First-principles data

Formula; Space group; Case; Theory; Remark; Result
PdNi4AlP; P4/mmm, no. 123; palladium-site platinum (PtPd), sublattice concentration 1/4; r²SCAN; -; "lattice constant a 3.618 Å; lattice constant c 6.366 Å; mean distance from the doped site to its 12 nearest neighbours 2.600 Å; change in volume per atom 0.185 %"
Nb2TiMoC4; I-4m2, no. 119; molybdenum-site silver (AgMo), sublattice concentration 1/4; r2SCAN+rVV10; -; density of states within about 0.4 eV of the Fermi level 0.397 states/eV per atom
α-WC; -; -; optPBE-vdW; -; density of states within about 0.4 eV of the Fermi level 0.164 states/eV per atom
Na2LiTlCl6; R3, no. 146; neutral sodium-on-thallium antisite (NaTl), 40-atom host supercell, chemical potentials taken from the elemental phases; DFT-LDA; doubtful: it includes the strain energy of another functional's geometry; defect formation energy 1.2 eV